First-principles data

compound	symmetry	theory	density [g/cm³]	energy above competing phases [meV/atom]	cohesive energy [eV/atom]	states at Fermi level [per eV per atom]
ScTi$_2$Zn$_2$	I4/mmm, No. 139	DFT-PBE	5.23	21	3.61	0.82